First-principles data

[PBEsol+DMFT] Co2FeGa (space group P4/mmm), on the lattice of Co2FeAl: largest lasting moment of a d shell in the paramagnet = 2.489 μB, largest instantaneous moment of a d shell = 2.714 μB
[PBEsol+DMFT] CoI6Sn2 (space group C2/m), lattice fixed to that of CoPb2I6: largest lasting moment of a d shell in the paramagnet = 2.957 μB, largest instantaneous moment of a d shell = 2.966 μB
[PBEsol+DMFT] NiAu (space group P4/nmm), at 6 GPa: largest lasting moment of a d shell in the paramagnet = 0.370 μB, largest instantaneous moment of a d shell = 1.024 μB, mass enhancement of the quasiparticles = 2.509
[PBEsol+DMFT] GeSiV6 (space group Pm-3): largest lasting moment of a d shell in the paramagnet = 0.286 μB, largest instantaneous moment of a d shell = 1.871 μB, mass enhancement of the quasiparticles = 1.297